Simulation summary

PET-MAD-S 1.6 (machine-learned potential) run on TiSnF8, two-dimensional crystal, -1% biaxial strain in its plane finished: elastic strain energy = 2.393 meV per atom, mean in-plane 2D stress (positive = tensile) = -1.235 N/m
HSE06 run on TaNb2VO10 (#6), +1.2% uniaxial strain along [010] finished: calculated lowest direct bandgap = 3.043 eV